First-principles data

Tl4Os3TaO12 (C2) was studied in r²SCAN+rVV10, where its density ρ equals 10.32 g/cc, its energy relative to competing phases equals 19 meV atom⁻¹ and its cohesive energy per atom equals 5.32 eV atom⁻¹. Bi2ZrO5 (P21/c) was studied in r²SCAN+rVV10, where its density ρ equals 8.44 g/cc, its energy relative to competing phases equals 69 meV atom⁻¹ and its cohesive energy per atom equals 5.36 eV atom⁻¹. Within DFT-r2SCAN, ScSnF7 (Imma) is found to have a density ρ of 3.30 g/cc, an energy relative to competing phases of 47 meV atom⁻¹ and a cohesive energy per atom of 4.83 eV atom⁻¹. Ga4O5 (P2_1) was studied in DFT-r2SCAN, where its density ρ equals 4.69 g/cc, its energy relative to competing phases equals 92 meV atom⁻¹ and its cohesive energy per atom equals 4.69 eV atom⁻¹. Ag5S3 (Amm2) was studied in r²SCAN+rVV10, where its density ρ equals 6.66 g/cc, its energy relative to competing phases equals 24 meV atom⁻¹, its cohesive energy per atom equals 3.22 eV atom⁻¹ and its Fermi-level density of states equals 0.10 per eV per atom. As2TeSe2 (R-3m) was studied in rev-vdW-DF2, where its density ρ equals 5.84 g/cc, its energy relative to competing phases equals 99 meV atom⁻¹ and its Fermi-level density of states equals 0.06 per eV per atom. GdBi3O6 (Cm) was studied in r²SCAN+rVV10, where its density ρ equals 8.66 g/cc, its energy relative to competing phases equals 16 meV atom⁻¹ and its cohesive energy per atom equals 4.86 eV atom⁻¹. CoAlO3 (P2_1/c) (spin polarization neglected) was studied in r²SCAN+U, where its density ρ equals 5.10 g/cc.